Calculated properties

Calculations on cubic Mo (space group Im-3m, #229) (in tension along [100], other stresses relaxed) with r²SCAN yield an elastic strain energy per atom under a tensile strain of 15% of 300.9 meV/atom.
With r²SCAN, we obtain for cubic Nb (space group Im-3m, #229) (in shear on (110) along [1-11], other stresses relaxed) (remark: the structure may change to another form before the highest stress) a stored elastic energy under 2.4% shear deformation of 0.6 meV/atom, a stored elastic energy under 3.5% shear deformation of 0.9 meV/atom, a stored elastic energy under 5.2% shear deformation of 2.5 meV/atom, a stored elastic energy under 7% shear deformation of 5.4 meV/atom, a stored elastic energy under 10.5% shear deformation of 15.8 meV/atom and a stored elastic energy under 14% shear deformation of 32.4 meV/atom.